{"compound": "Al4CuNi5", "space_group": "P4/mmm", "method": "MACE-MPA-0 (machine-learned potential)", "bulk modulus [GPa]": 166}
{"compound": "NiInO3", "space_group": "R3c", "method": "PET-OMat-S (machine-learned potential)", "bulk modulus [GPa]": 130}
{"compound": "Pt5Ge", "space_group": "C2/m", "method": "PET-MAD-S 1.6 (machine-learned potential)", "bulk modulus [GPa]": 207}
{"compound": "Ni4PtPd3Fe6", "space_group": "P1", "method": "EAM (force field)", "bulk modulus [GPa]": 151}
{"compound": "PbAl2O4 (lead aluminate)", "space_group": "Ama2", "method": "SevenNet-l3i5 (machine-learned potential)", "bulk modulus [GPa]": 65}
{"compound": "In4P2AsSb", "space_group": "Amm2", "method": "DFT-PBEsol", "bulk modulus [GPa]": 56}
{"compound": "ReWS4", "space_group": "P-1", "method": "rVV10", "bulk modulus [GPa]": 55}
{"compound": "Al6Cu2Co2RhPdHf6", "space_group": "P-6", "method": "MACE-MPA-0 (machine-learned potential)", "bulk modulus [GPa]": 146}
{"compound": "Pd2Ti4SiGe3", "space_group": "Amm2", "method": "DFT (r2SCAN)", "bulk modulus [GPa]": 154}
{"compound": "ScNbO4 (scandium niobate)", "space_group": "Cmcm", "method": "MACE-MPA-0 (machine-learned potential)", "bulk modulus [GPa]": 70}
{"compound": "BaKSb", "space_group": "F-43m", "method": "DFT-PBEsol", "bulk modulus [GPa]": 21}
{"compound": "ZnCdMg2Te4", "space_group": "Cm", "method": "DFT-PBEsol", "bulk modulus [GPa]": 40}
{"compound": "Pd3V4", "space_group": "P6/mmm", "method": "MACE-MPA-0 (machine-learned potential)", "bulk modulus [GPa]": 169}
{"compound": "Rh3Ga", "space_group": "Pm-3m", "method": "PET-OMat-S (machine-learned potential)", "bulk modulus [GPa]": 208}
{"compound": "LiAuHg4In2S8", "space_group": "Pm", "method": "DFT-PBEsol", "bulk modulus [GPa]": 44}
{"compound": "Y2La4C3Se3", "space_group": "C2/m", "method": "PET-OMat-S (machine-learned potential)", "bulk modulus [GPa]": 79}